At the DFT (PBEsol) level, orthorhombic Mn2SnPb3 [Fmm2, No. 42] ((001) plane strained biaxially by +1.2%) shows a longest Mn bond length in the first coordination shell of 2.936 Å and a relative change in the (001) interplanar spacing of -0.601 %.

At the HSE06 hybrid DFT level, Ga4Al2N5P [Cm] (at 6 GPa) shows a photon energy at which the absorption coefficient reaches 10 μm⁻¹ of 4.353 eV, a spectral reflectance at 589 nm of 17.44 %, a real refractive index (589 nm) of 2.434, a k (589 nm) of 0.004, a real refractive index (193 nm) of 3.019 and a k (193 nm) of 1.109.

At the optB88-vdW level, orthorhombic V2Cu [Fmmm, No. 69] ((001) biaxial strain, ε∥ = +2.4%, ε⊥ = 0) shows an average electron speed at the Fermi level of 3.230 10⁵ m/s.

At the HSE03 level, monoclinic niobium diphosphide (NbP2) [C2/m, No. 12] ((001) plane strained biaxially by +3%) shows an E_strained − E_unstrained of 28.59 meV/atom and a mean in-plane stress σ∥ (positive = tensile) of 8.650 GPa.

At the PET-MAD-S 1.6 (machine-learned potential) level, rhombohedral In8NAs7 [R3, No. 146] ([1-100]–[0001] shear strain: +3%) shows an E_strained − E_unstrained of 1.900 meV/atom and a shear stress σs of 0.845 GPa.

According to GW (G0W0 from r2SCAN), rhombohedral Ga4B3As7 [R3m, No. 160] ((0001) plane strained biaxially by +2%) has a calculated band-gap energy of 0.78 eV.

At the r2SCAN meta-GGA level, rhombohedral Zr2Ta3Cr [R-3m, No. 166] (+2.4% axial strain in the [1-100] direction) shows an electronic DOS in a window of about ±0.2 eV centered on the Fermi energy of 1.338 states/eV per atom, an E_strained − E_unstrained of 4.850 meV/atom and a uniaxial stress σ (positive in tension) of 3.663 GPa.

According to r2SCAN meta-GGA, tetragonal V2MoGe2 [P4/mbm, No. 127] has a mean atomic volume of 14.4 Å³/atom.

According to PBEsol+DMFT, orthorhombic Pb3Ni2O5 [Cmmm, No. 65] has a largest paramagnetic-state d-shell local moment at long times of 1.764 μ_B and an instantaneous d-shell moment (maximum over sites) of 1.842 μ_B.

At the MACE-MPA-0 (machine-learned potential) level, monoclinic La4TiAsTe2 [P2/m, No. 10] shows a bulk elastic modulus of 44 GPa.

According to DFT (PBEsol), monoclinic Li2AgTaSeS3 [Cc, No. 9] (remark: doubtful) has an electron effective mass of 2.76 m_e.

At the r2SCAN meta-GGA level, trigonal PtTl2F6 [P-3m1, No. 164] (+3% axial strain in the [1-100] direction) shows a mean atomic volume of 16.3 Å³/atom.

At the evGW0@r2SCAN level, monoclinic NbOBr2I [C2, No. 5] shows a calculated band-gap energy of 2.87 eV.

According to r2SCAN+rVV10, monoclinic TaPdTe4 [Cm, No. 8] ((100) plane strained biaxially by +0.5%) has a longest Pd bond length in the first coordination shell of 3.219 Å and a relative change in the (100) interplanar spacing of -0.637 %.

At the DFT (PBEsol) level, hexagonal RbGeBi [P6_3mc, No. 186] ([1-100]–[0001] shear strain: +5.4%) shows an E_strained − E_unstrained of 4.239 meV/atom and a shear stress σs of 0.697 GPa.

According to TM, LiZrPt2 [P4/mmm] has a mean atomic volume of 15.9 Å³/atom.